orthorhombic AuLaO3Sr (space group Cmcm) by DFT-r2SCAN → c-axis hole effective mass 0.89 m₀, hole effective mass along the b axis 5.7 m₀, a-axis hole mass m_h,a 9.9 m₀
Pd2AgAl8 (space group C2/m) by DFT-r2SCAN → EFG tensor eigenvalue V_zz for Pd -2.63 ×10²¹ V/m², EFG asymmetry parameter η at the Pd site 0.42, size of the Pd NMR quadrupolar coupling C_Q 41.9 MHz, maximum palladium nuclear quadrupole resonance (NQR) frequency 12.2 MHz, EFG tensor eigenvalue V_zz for Ag 2.95 ×10²¹ V/m², EFG asymmetry parameter η at the Ag site 0.68
orthorhombic CSTi3 (space group Cmcm) by DFT-r2SCAN → elastic stiffness constant C11 351 GPa, elastic stiffness constant C12 103 GPa, elastic stiffness constant C13 98.2 GPa, elastic stiffness constant C22 249 GPa, elastic stiffness constant C23 111 GPa, elastic stiffness constant C33 357 GPa
tetragonal As2CuLaNi (space group I-4m2) by DFT-r2SCAN → bare conduction-electron plasma energy E_p 4.10 eV, energy of the lowest plasmon mode 15.51 eV, solar absorptance α_s (opaque) 46 %, luminous transmittance of a 10 nm thick film 34 %, width of the hyperbolic region 0.00 eV, mean imaginary dielectric constant ε₂ due to interband transitions at wavelengths of 800 to 2500 nm 31
monoclinic Na2S6SnY2 (space group C2/m) by r²SCAN shifted to the HSE06 gap → zero-frequency electronic refractive index 2.29, high-frequency dielectric constant 5.25, n(589 nm) 2.46, Δn (long-wavelength limit) 0.179, Δn(589 nm) 0.272, photon energy hν at the 1 per micron onset of direct absorption 2.69 eV
rhombohedral CaLa3 (space group R-3m) by DFT-r2SCAN → NN La–La separation 3.73 Å, NN Ca–Ca separation 3.80 Å
tetragonal AuNbPdZn (space group P4mm) by DFT-r2SCAN → Fermi-level DOS projected onto Nb 4d orbitals (per eV per Nb atom) 1.12, Fermi-level DOS projected onto Pd 4d orbitals (per eV per Pd atom) 0.21, Fermi-level DOS projected onto Au 5d orbitals (per eV per Au atom) 0.12, Fermi-level DOS projected onto Zn 3d orbitals (per eV per Zn atom) 0.006
Na3Sc3TiTe8 (space group R-3m) by r²SCAN+rVV10 → average Bader volume of Na 9.9 Å^3, average Bader volume of Sc 11.7 Å^3, average Bader volume of Ti 11.5 Å^3, average Bader volume of Te 45.5 Å^3
rhombohedral Ag2CoH9Rb3 (space group R-3m) by DFT-r2SCAN → volume magnetization μ_0M 0.053 T, DOS spin polarization at E_F -48 %
Y8GeAs3Te3 (space group R-3m) by r²SCAN+rVV10 → Drude plasma frequency 2.84 eV, square root of the mean-square Fermi velocity 4.64 ×10⁵ m/s, resistivity–mean free path product (ρλ) 30.4 ×10⁻¹⁶ Ω m², minimum plasma frequency 2.31 eV, maximum plasma frequency 3.07 eV, electrical resistivity times electron mean free path (ρ·λ) for transport along the best axis 26.7 ×10⁻¹⁶ Ω m²
tetragonal Co2InU2 (space group P4/mbm) by DFT-r2SCAN → Fermi-level DOS projected onto U 6d orbitals (per eV per U atom) 0.43, Fermi-level DOS projected onto U 5f orbitals (per eV per U atom) 1.75, Fermi-level DOS projected onto Co 3d orbitals (per eV per Co atom) 0.51, Fermi-level DOS projected onto In 5s orbitals (per eV per In atom) 0.031, Fermi-level DOS projected onto In 5p orbitals (per eV per In atom) 0.29
triclinic AgBiP2S6 (space group P-1) by r²SCAN+rVV10 → effective mass of electrons at an angle of 17° to [1−1−1] 0.33 m₀, effective mass of electrons at an angle of 12° to [1−11] 0.44 m₀, effective mass of electrons at an angle of 18° to [110] 0.64 m₀